First-principles data

When Ca2Pt4ZnGa3 (P-4m2) is calculated with r²SCAN, the mean Bader basin volume (Ca) is 13.4 Å³, the mean Bader basin volume (Pt) is 25.0 Å³, the mean Bader basin volume (Zn) is 13.7 Å³ and the mean Bader basin volume (Ga) is 14.6 Å³.

We ran r²SCAN on BaPtZnGe2 (I-4m2) and found that its mean Bader basin volume (Ba) is 25.1 Å³, its mean Bader basin volume (Pt) is 24.6 Å³, its mean Bader basin volume (Zn) is 15.3 Å³ and its mean Bader basin volume (Ge) is 21.3 Å³.

We ran r²SCAN on Rh3Zn (Cmmm) and found that its mean Bader basin volume (Rh) is 14.7 Å³ and its mean Bader basin volume (Zn) is 10.5 Å³.

When FeNi12Sb3 (P4/mmm) is calculated with r²SCAN, the mean Bader basin volume (Fe) is 10.3 Å³, the mean Bader basin volume (Ni) is 11.3 Å³ and the mean Bader basin volume (Sb) is 16.2 Å³.

When LaBiMn2O6 (Pmc2_1) is calculated with r2SCAN+U, the mean Bader basin volume (La) is 17.4 Å³, the mean Bader basin volume (Bi) is 16.7 Å³, the mean Bader basin volume (Mn) is 7.8 Å³ and the mean Bader basin volume (O) is 12.2 Å³.

When RbP3O8 (P-3) is calculated with r²SCAN, the mean Bader basin volume (Rb) is 27.1 Å³, the mean Bader basin volume (P) is 2.7 Å³ and the mean Bader basin volume (O) is 14.5 Å³.

When Ta4VRu5 (P4/mmm) is calculated with r²SCAN, the mean Bader basin volume (Ta) is 13.6 Å³, the mean Bader basin volume (V) is 9.2 Å³ and the mean Bader basin volume (Ru) is 17.8 Å³.

We ran r2SCAN+rVV10 on K2SnCl4 (Cmmm) and found that its mean Bader basin volume (K) is 21.5 Å³, its mean Bader basin volume (Sn) is 22.7 Å³ and its mean Bader basin volume (Cl) is 35.8 Å³.

When BiSb3O9 (P2_1/m) is calculated with r²SCAN, the mean Bader basin volume (Bi) is 16.7 Å³, the mean Bader basin volume (Sb) is 9.1 Å³ and the mean Bader basin volume (O) is 13.5 Å³.

When Ho3Ga2 (I4/mcm) is calculated with r²SCAN, the mean Bader basin volume (Ho) is 19.4 Å³ and the mean Bader basin volume (Ga) is 31.8 Å³.

When V3Mn4Al (Pmmm) is calculated with r²SCAN, the mean Bader basin volume (V) is 11.9 Å³, the mean Bader basin volume (Mn) is 15.3 Å³ and the mean Bader basin volume (Al) is 11.6 Å³.

We ran r²SCAN on K2BaPbF6 (P21/c) and found that its mean Bader basin volume (K) is 20.7 Å³, its mean Bader basin volume (Ba) is 25.8 Å³, its mean Bader basin volume (Pb) is 22.6 Å³ and its mean Bader basin volume (F) is 19.0 Å³.